Simulation summary

orthorhombic Zn₄PdPt₃ in Pmm2, orthorhombic by GGA-PBEsol -> lattice constant a 3.820 angstrom, lattice constant b 3.949 angstrom, c lattice constant 7.488 angstrom, density 14.01 g/cm^3, mean nearest-neighbour (NN) spacing 2.615 angstrom, shortest Pd–X distance (X in the first shell) 2.599 angstrom
cubic ordered Mg₀.₅Zn₀.₅Sc₂Se₄ in F4̄3m, cubic by GGA-PBEsol -> lattice constant a 11.00 angstrom, density 4.493 g/cm^3, mean nearest-neighbour (NN) spacing 2.548 angstrom, shortest Zn–X distance (X in the first shell) 2.468 angstrom, longest Zn–neighbour distance in the first coordination sphere 2.468 angstrom
TaRhCo2 in P4/mmm by GGA-PBE -> lattice constant a 3.748 angstrom, c lattice constant 3.693 angstrom, density 12.85 g/cm^3, mean nearest-neighbour (NN) spacing 2.631 angstrom
rhombohedral Al₂Sc₅N₇ in R3̄m, rhombohedral, -1% axial strain in the [0001] direction by GGA-PBE -> lattice constant a 3.124 angstrom, c lattice constant 52.62 angstrom, density 4.221 g/cm^3, mean nearest-neighbour (NN) spacing 2.182 angstrom, shortest Sc–X distance (X in the first shell) 2.225 angstrom, longest Sc–neighbour distance in the first coordination sphere 2.228 angstrom
Ba2LaTaO6 in R-3, -2% biaxial strain in the (0001) plane by GGA-PBEsol -> lattice constant a 6.014 angstrom, c lattice constant 15.07 angstrom, density 7.288 g/cm^3, mean nearest-neighbour (NN) spacing 2.162 angstrom, shortest Ba–X distance (X in the first shell) 2.654 angstrom, strain component in the direction normal to (0001) 2.505 %
orthorhombic Fe₂CaSb₃O₈ in Ama2, orthorhombic by PBE+U -> lattice constant a 6.301 angstrom, lattice constant b 12.05 angstrom, c lattice constant 12.04 angstrom
Sn3Ge5Se7Te in Pm by rev-vdW-DF2 -> lattice constant a 8.899 angstrom, lattice constant b 4.042 angstrom, c lattice constant 11.38 angstrom, density 5.676 g/cm^3, mean nearest-neighbour (NN) spacing 2.649 angstrom, conventional unit cell angle β 90.30 degrees
orthorhombic ordered CdS₀.₆Se₀.₂Te₀.₂ in Imm2, orthorhombic, at 4 GPa by GGA-PBE -> lattice constant a 4.247 angstrom, lattice constant b 4.247 angstrom, c lattice constant 29.61 angstrom, density 5.377 g/cm^3, mean nearest-neighbour (NN) spacing 2.560 angstrom, shortest S–X distance (X in the first shell) 2.526 angstrom